Task: estimate the HSE06-D3(BJ)//r²SCAN+rVV10 result for the etch step (*C)3CH + CH3(g) → (*C)3C• + CH4(g) (CH3• taking H) on diamond(111), with one H on each top C atom (0.88 nm² cell) (remark: not checked against measurements).
Answer: reactant adsorption energy (negative if bound) -0.12 eV, overall reaction energy (isolated reactants to isolated products) -0.29 eV, energy of reaction from infinitely separated reactants to surface-bound products prior to desorption -0.45 eV and energy required to desorb the volatile reaction product 0.16 eV

Task: estimate the rev-vdW-DF2//r²SCAN+rVV10 result for the reaction Ga(CH3)3(g) → Ga(CH3)2* + CH3* (dissociative adsorption; Ga(CH3)2 goes to the As atom and CH3 to the In atom) at two bonded surface atoms (bare In and bare As) on adsorbate-free GaAs(110) (cell cross-section 1.35 nm² parallel to the surface) (remark: not checked against measurements).
Answer: product energy referenced to the separated reactants -0.92 eV

Task: estimate the PBE0-D3(BJ)/SMD//B3LYP-D4 result for the aqueous oxidation of the Si-Si bond of Si(NH2)3-SiH3 (a cluster model of silicon-rich nitride) by H2O2 (with 3 extra water molecules treated explicitly, 1 mol L⁻¹ etchant, oxidation via a multistep mechanism) (remark: this method missed its lab check).
Answer: ΔGRC relative to isolated reactants (T = 25 °C) 3.1 kJ mol⁻¹, free energy of the Si–O bond-forming transition state TS1 relative to the isolated reactants at 25 °C 46.9 kJ mol⁻¹, free energy ΔG of the reaction intermediate referenced to infinitely separated reactants (adduct, 25 °C) -9.5 kJ mol⁻¹, G(TS2) − G(separated reactants) at 25 °C (TS2: Si–O formation, Si–Si and O–O cleavage) 20.2 kJ mol⁻¹ and relative free energy of the product complex (PC) at 25 °C, with the sum of the isolated reactants set to zero -556.2 kJ mol⁻¹

Q: What does HSE06 (relaxed in HSE06) give for F_O in amorphous In-Ga-Zn-O (In:Ga:Zn = 5:1:6) (at an O site with original bond lengths of 1.94, 1.97 and 2.03 Å (Zn–O) and 2.10 Å (In–O)) (remark: a learned potential made the glass; not checked against measurements; one site in one model)?
A: The Fermi level, counted upwards from the conduction band minimum, at which the ion takes two electrons and parts into a neutral O vacancy and a distant ion (charge +1) is 1.02 eV.

Task: estimate the DD-RSH-CAM result for Er incorporated on the Mo sublattice (ErMo) in 2H-MoSe₂ (remark: a charge may not be stable; this method missed its lab check).
Answer: lowest stable charge state q -3 e

Task: estimate the transition-state theory on r²SCAN+rVV10 result for the etch step (*NH)Si(CH3)3 + HCl(g) → *NH2 + SiCl(CH3)3(g) (HCl breaking the last Si-N back bond) on hydroxylated (101) face of α-cristobalite (SiO₂) bearing 4.9 Q³ silanols per nm² (computational cell spanning 1.63 nm² in the surface plane) (remark: this method missed its lab check on barriers; a higher saddle may lie on the way; the saddle covers only a later part of the step).
Answer: log₁₀ of the barrier-crossing rate (s⁻¹ per free site) from the gas phase at 250 °C and 1 Torr -1.5, log₁₀ of the barrier-crossing rate (s⁻¹ per free site) from the gas phase at 600 °C and 1 Torr -0.2, common logarithm of the rate coefficient in s⁻¹ for crossing the barrier from the adsorbed state at 25 °C -6.2, common logarithm of the rate coefficient in s⁻¹ for crossing the barrier from the adsorbed state at 250 °C 1.9 and common logarithm of the rate coefficient in s⁻¹ for crossing the barrier from the adsorbed state at 600 °C 6.2

Task: estimate the hybrid DFT (HSE06) result for a complex of C incorporated on the O sublattice and Ca incorporated on the Hf sublattice (CO–CaHf) in m-HfO₂ (charge -1, spin 1/2, on the O site with 3 Hf at a mean 2.08 Å, about C1 symmetry, nucleus: O with 3 Hf at 2.04 to 2.14 Å, 2.72 Å from the atom with the most spin).
Answer: Fermi contact hyperfine coupling a_iso of ¹⁷O -9.64 MHz, axial component of the ¹⁷O hyperfine tensor, (A∥ − A_iso)/2 -4.14 MHz, site spin magnetisation (Voronoi-cell integration) 0.032 electrons, s-orbital spin population in the atom's PAW sphere 0.001 electrons and p-orbital spin population in the atom's PAW sphere 0.019 electrons

Task: estimate the TASK on r²SCAN geometries result for Zr-substituted R3m InGaZnO₄ (In-site fraction 4%, dopant density 4.9×10²⁰ cm⁻³) (layered Ga/Zn ordering, periodically repeated neutral impurities, r2SCAN lattice of the pure host crystal, spin-orbit coupling not included) (remark: not checked against measurements).
Answer: VBM energy of the doped crystal relative to the pristine VBM, after alignment at the host cores -0.010 eV, fraction of spectral weight preserved at the valence band edge 99 %, Zr character at the top of the valence band 0.0 %, doping-induced conduction band edge shift (aligned at the host cores) 0.003 eV, Bloch character retained by the conduction band edge 99 % and Zr share of the CB edge 0.2 %